{"formula": "In0.1875Al0.6875Ga0.125P0.0625Sb0.9375/InAsSb (Sb fraction 0.25) interface, pseudomorphic on InAs0.75Sb0.25(001)", "xc": "HSE06 with spin–orbit coupling", "electron barrier from the first layer into the second [eV]": -1.38, "hole barrier from the first layer into the second [eV]": 0.0468, "theoretical first layer's gap [eV]": 1.38, "theoretical second layer's gap [eV]": 0.0541}
{"formula": "AlGaSb (Al fraction 0.0625)/In0.8125Al0.1875As0.6875Sb0.3125 interface, pseudomorphic on InAs0.6875Sb0.3125(001)", "xc": "HSE06 with spin–orbit coupling", "electron barrier from the first layer into the second [eV]": -0.468, "hole barrier from the first layer into the second [eV]": 0.382, "theoretical first layer's gap [eV]": 0.397, "theoretical second layer's gap [eV]": 0.311}
{"formula": "InAs/In0.25Al0.25Ga0.5As0.5625Sb0.4375 interface, pseudomorphic on InP(001)", "xc": "HSE06 with spin–orbit coupling", "electron barrier from the first layer into the second [eV]": 0.746, "hole barrier from the first layer into the second [eV]": -0.194, "theoretical first layer's gap [eV]": 0.319, "theoretical second layer's gap [eV]": 0.871}
{"formula": "InAsP (P fraction 0.625)/InP interface, pseudomorphic on In0.5Al0.5As(001)", "xc": "HSE06 with spin–orbit coupling", "electron barrier from the first layer into the second [eV]": 0.175, "hole barrier from the first layer into the second [eV]": 0.257, "theoretical first layer's gap [eV]": 0.958, "theoretical second layer's gap [eV]": 1.39}
{"formula": "K0.5Ag0.5NbO3/SrSn0.5Ti0.5O3 interface, pseudomorphic on KTa0.5Sb0.5O3(001)", "xc": "a dielectric-dependent hybrid with spin–orbit coupling", "remark": "this method failed a lab check: barrier for electrons", "electron barrier from the first layer into the second [eV]": 1.83}
{"formula": "In0.8125Al0.1875P/In0.875Al0.0625Ga0.0625P on InP(001)", "xc": "HSE06 with spin–orbit coupling", "electron barrier from the first layer into the second [eV]": -0.174, "hole barrier from the first layer into the second [eV]": -0.0458, "theoretical first layer's gap [eV]": 1.68, "theoretical second layer's gap [eV]": 1.46}
{"formula": "In0.1875Al0.4375Ga0.375As0.8125P0.1875/In0.0625Ga0.9375As on In0.375Al0.625As(001)", "xc": "HSE06 with spin–orbit coupling", "electron barrier from the first layer into the second [eV]": -0.428, "hole barrier from the first layer into the second [eV]": -0.336, "theoretical first layer's gap [eV]": 1.58, "theoretical second layer's gap [eV]": 0.811}
{"formula": "In0.1875Al0.125Ga0.6875As/Al0.1875Ga0.8125As0.875P0.125 on GaAs(001)", "xc": "HSE06 with spin–orbit coupling", "electron barrier from the first layer into the second [eV]": 0.246, "hole barrier from the first layer into the second [eV]": 0.160, "theoretical first layer's gap [eV]": 1.23, "theoretical second layer's gap [eV]": 1.64}
{"formula": "GaAsSb (Sb fraction 0.0625)/AlAs interface, pseudomorphic on GaAs(001)", "xc": "HSE06 with spin–orbit coupling", "electron barrier from the first layer into the second [eV]": 0.137, "hole barrier from the first layer into the second [eV]": 0.701, "theoretical first layer's gap [eV]": 1.13, "theoretical second layer's gap [eV]": 1.97}
{"formula": "GaAs/GaAsP (P fraction 0.0625) interface, pseudomorphic on GaAs(001)", "xc": "HSE06 with spin–orbit coupling", "electron barrier from the first layer into the second [eV]": 0.0300, "hole barrier from the first layer into the second [eV]": 0.0201, "theoretical first layer's gap [eV]": 1.30, "theoretical second layer's gap [eV]": 1.35}
{"formula": "In0.5Ga0.5P/In0.125Al0.875As0.8125P0.1875 on GaAs(001)", "xc": "HSE06 with spin–orbit coupling", "electron barrier from the first layer into the second [eV]": -0.0376, "hole barrier from the first layer into the second [eV]": 0.0232, "theoretical first layer's gap [eV]": 1.94, "theoretical second layer's gap [eV]": 1.93}
{"formula": "AlAsSb (Sb fraction 0.5)/GaSb interface, pseudomorphic on GaSb(110)", "xc": "HSE06 with spin–orbit coupling", "electron barrier from the first layer into the second [eV]": -0.207, "hole barrier from the first layer into the second [eV]": -0.609, "theoretical first layer's gap [eV]": 1.41, "theoretical second layer's gap [eV]": 0.593}